{"formula": "Co3Pt5", "sg": "P4/mmm, #123", "xc": "r2SCAN meta-GGA", "ħω_p [eV]": 6.61, "RMS Fermi velocity [×10⁵ m/s]": 5.90, "ρ0 × λ [×10⁻¹⁶ Ω m²]": 7.83, "ωp,min [eV]": 4.97, "highest plasma frequency ωp in any direction [eV]": 7.30, "figure of merit ρλ along the optimal transport axis [×10⁻¹⁶ Ω m²]": 6.24}
{"formula": "AlInPt2Ti2", "sg": "P-6m2, #187", "xc": "r2SCAN meta-GGA", "ħω_p [eV]": 2.93, "RMS Fermi velocity [×10⁵ m/s]": 3.28, "ρ0 × λ [×10⁻¹⁶ Ω m²]": 20.7, "ωp,min [eV]": 2.60, "highest plasma frequency ωp in any direction [eV]": 3.09, "figure of merit ρλ along the optimal transport axis [×10⁻¹⁶ Ω m²]": 19.7}
{"formula": "AsC2Ti4Zn", "sg": "P-6m2, #187", "xc": "r2SCAN meta-GGA", "ħω_p [eV]": 3.57, "RMS Fermi velocity [×10⁵ m/s]": 3.01, "ρ0 × λ [×10⁻¹⁶ Ω m²]": 13.0, "ωp,min [eV]": 2.07, "highest plasma frequency ωp in any direction [eV]": 4.12, "figure of merit ρλ along the optimal transport axis [×10⁻¹⁶ Ω m²]": 10.2}
{"formula": "Ag4AuTe5", "sg": "I4/m, #87", "xc": "r2SCAN+rVV10", "ħω_p [eV]": 5.26, "RMS Fermi velocity [×10⁵ m/s]": 7.25, "ρ0 × λ [×10⁻¹⁶ Ω m²]": 13.5, "ωp,min [eV]": 4.50, "highest plasma frequency ωp in any direction [eV]": 6.53, "figure of merit ρλ along the optimal transport axis [×10⁻¹⁶ Ω m²]": 9.42}